First-principles data

Ti2SnSe6 (P-31m, no. 162) by r2SCAN+rVV10 → mean atomic volume 23.7 Å³/atom
Mn2WGa (Fm-3m, no. 225) by r2SCAN+rVV10 → mean atomic volume 14.0 Å³/atom
Na10CaIn8TiS20 (P2, no. 3) by HSE06 hybrid DFT → mean atomic volume 21.0 Å³/atom
MgZrSe3 (P21/m, no. 11) by r2SCAN+rVV10 → mean atomic volume 23.9 Å³/atom
W26Bi (Im-3m), no spin by r2SCAN meta-GGA → mean atomic volume 16.2 Å³/atom
Li4Zn7CoMo8Re4O48 (R3m, no. 160) by r2SCAN+U → mean atomic volume 39.6 Å³/atom
ZrSnSiO6 (Cccm) by r2SCAN+rVV10 → mean atomic volume 11.2 Å³/atom
MoAgAsS (P3m1, no. 156) by r2SCAN+rVV10 → mean atomic volume 18.6 Å³/atom
Sc3O4 (C2/c, no. 15) by r2SCAN meta-GGA → mean atomic volume 12.5 Å³/atom
GaC (P-1, no. 2) by r2SCAN+rVV10 → mean atomic volume 13.9 Å³/atom
SrTeF6 (P212121, no. 19) by r2SCAN meta-GGA → mean atomic volume 16.1 Å³/atom
Al4SiC2 (P21/m, no. 11), NM calculation by r2SCAN meta-GGA → mean atomic volume 13.2 Å³/atom